crystal  case  functional  remark  work function Φ [eV]
ordered MoSe1.5Te0.5  substitutional arsenic on the selenium site (site 2 of 3) in a sheet, 1/18 substitution  HSE06  doubtful  5.65